At the HSE06 level, Lu$_2$BiO$_2$(101) (space group I4/mmm) (10.9 Å thick layer) (remark: doubtful) shows a work function of 2.53 eV. At the r2SCAN+SOC level, SrRhAs(001) (space group P2$_1$3) (13.0 Å thick layer) shows a work function of 3.36 eV. At the TASK level, IrBiSb(100) (space group P2$_1$/c) (18.3 Å thick layer) (remark: doubtful) shows a work function of 4.32 eV. At the LDA level, Cu$_2$SnS$_3$(010) (space group Imm2) (22.8 Å thick layer) shows a work function of 5.04 eV. According to WC, the (110) surface of MnAl4 (space group I4/m) (8.8 Å film) has a work function of 3.91 eV. At the HISS level, a thin film exposing the (11$\bar{2}$0) face of MnCuGa (slab thickness of about 8 Å) (remark: doubtful) shows a work function of 4.63 eV. At the AM05 level, Ca$_5$Mg(11$\bar{2}$0) (space group P$\bar{6}$m2) (3.8 Å thick layer) shows a work function of 1.50 eV. At the HSE12 level, Zr$_2$PdAl$_2$(100) (space group P4/mbm) (9.7 Å thick layer) shows a work function of 3.39 eV.